According to HSE12+SOC, a 2D form of Nb₂TiSe₆ has a WF of 5.14 eV. According to r²SCAN+SOC, the (001) surface of Zr8Bi (I4/mmm) (4.2 Å film) has a WF of 3.53 eV.